| Crystal | Space group | Theory | Remark | CBM effective mass [mₑ] |
|---|---|---|---|---|
| Ca2AlAsO6 | Fm-3m | M11-L | - | 0.32 |
| CsKWO2F4 | Cm | LDA | doubtful | 5.55 |
| Al2Ti4O11 | P-1 | r2SCAN+D3(BJ) | doubtful | 2.65 |
| Ag3VTe4 | P-43m | r2SCAN | doubtful | 3.16 |
| Na3Sr3Zn3Bi2As | Imm2 | r2SCAN | doubtful | 0.23 |
| CdBe5S4Te2 | P3m1 | HSE06 | - | 0.48 |
| MgBi2F12 | P-1 | HSE06+D3(BJ) | - | 0.95 |
| CdHe2HfF6 | Fm-3m | HSE06 | - | 0.78 |
| RbK2NaBr4 | P2/m | rev-vdW-DF2 | - | 0.36 |
| FrBiF6 | R-3 | r2SCAN+SOC | - | 1.07 |
| BePbZn2S4 | I-42m | PBEsol | - | 0.43 |
| CaInGeH | P3m1 | r2SCAN | - | 0.28 |